* rhombohedral CoMgF₆ (R3̄): HSE06 hybrid DFT computed least direct gap 3.10 eV
* cubic GaSc₃C (Pm3̄m): r2SCAN meta-GGA share of the positive part of the expansion at 300 K that modes with a negative Grüneisen parameter cancel, by r2SCAN 1 %, mean linear thermal expansion at 300 K in the full quasi-harmonic approximation by r2SCAN 8.0 10⁻⁶/K
* orthorhombic ScYS₃ (Pnma): r2SCAN meta-GGA shear modulus 39 GPa, Young's modulus 100 GPa
* orthorhombic SnAg₂TeSe₂ (Cmc2₁), (101) surface plane: r²SCAN+rVV10 surface energy 0.38 J/m²